Computed values

| compound | space group | case | method | result |
|---|---|---|---|---|
| Zn2SeS | R3m | - | r2SCAN+rVV10 | bulk modulus 74 GPa |
| La2MgO4 (lanthanum magnesium oxide) | Cmce | (010) surface | DFT-r2SCAN | surface energy 1.1 J/m2 |